MgHg4Te5 [I-4m2] by r²SCAN+rVV10 => K0 42 GPa
Li2NiO2 [P-3m1] by r²SCAN+U => K0 129 GPa
Sc4CoGe8 [Pmm2] by r2SCAN => K0 90 GPa
ScPtBi [F-43m] by r2SCAN => K0 110 GPa
HgCdTe2 [R3m] by r²SCAN+rVV10 => K0 43 GPa
breithauptite (nickel antimonide) by r2SCAN => K0 125 GPa
strontium copper tellurate [I4/m] by r2SCAN => K0 133 GPa
K2PdAs2 [Cmcm] by r²SCAN+rVV10 => K0 26 GPa
LaPd2Ga3 [P6/mmm] by r²SCAN+rVV10 => K0 118 GPa
gallium antimonate [Cmmm] by r2SCAN => K0 210 GPa
La3Co2Ga3 [Cmcm] by r2SCAN => K0 54 GPa
α-BaTi(PO4)2 by r²SCAN+rVV10 => K0 71 GPa
Cd5TeS4 [P3m1] by r²SCAN+rVV10 => K0 57 GPa
SrHgO2 [R-3m] by r2SCAN => K0 63 GPa
MgSiAsP [Cc] by r²SCAN+rVV10 => K0 73 GPa
La2SbTe3 [P4/nmm] by r²SCAN+rVV10 => K0 58 GPa